Within r²SCAN+SOC, Ba₄PoI₄ (C2/m, No. 12) is found to have an electronic density of states near the Fermi level (within about 0.2 eV) of 0.442 states/eV per atom.
Within r2SCAN, a (110)-oriented Pd₂Ni₂Zn₃ surface (R-3m, No. 166) (10.5 Å thick film) is found to have an electronic density of states near the Fermi level (within about 0.2 eV) of 0.476 states/eV per atom.
Within r2SCAN, a (100)-oriented ZrMo₂B₄ surface (Immm, No. 71) (7.8 Å thick film) is found to have an electronic density of states near the Fermi level (within about 0.2 eV) of 0.436 states/eV per atom.
Na incorporated on the Ba sublattice in EuGe2-type BaSi₂ (Na doping level: 16.7%) was studied in vdW-DF3-opt2, where its electronic density of states near the Fermi level (within about 0.4 eV) equals 0.290 states/eV per atom.